r2SCAN+rVV10 predicts that the reaction O-Sn(iPr)(NMe2)2* + H2O → O-Sn(iPr)(NMe2)(OH)* + HNMe2 (co-reactant's ligand exchange; following O-H* + Sn(iPr)(NMe2)3 → O-Sn(iPr)(NMe2)2* + HNMe2; the grafted Sn is bonded to one O of the surface) on α-cristobalite SiO2(101) with a single-silanol density of 4.9 nm⁻² (lateral cell size 1.63 nm²) has an energy of the slab's highest occupied state with respect to vacuum prior to reaction of -5.44 eV, a lowest unoccupied eigenvalue of the slab prior to the step (E_vac = 0) of -1.37 eV and a change in the supercell dipole moment along the outward surface normal from the pre-reaction surface to the TS of 0.07 e Å. r2SCAN+rVV10 gives the etch step *Al + *OH + HCl(g) + H2O(g) → *Al-Cl + H2O(g) + H2O(g) (HCl turning OH into H2O, with H2O as the proton's relay) on (0001)-oriented AlN whose top aluminum layer is 75% OH-capped and 25% H2O-capped (1.00 nm² slab model) (remark: one edge is a state of the slab's back; other bonds change too; the polar slab has an unscreened field; the product has a lower form; the surface is metastable, as it has a lower form) a slab HOMO energy vs. vacuum after reaction, with any gas-phase product removed of -6.80 eV and an E_LUMO of the reacted slab (E_vac = 0, any gas product removed) of -3.45 eV.